crystal; functional; interface energy [J/m²]
6H-SiC(000-1) with a Ti4P3 overlayer; r2SCAN meta-GGA; 2.03
Si(111) with a Hf2Si overlayer; r2SCAN meta-GGA; 1.02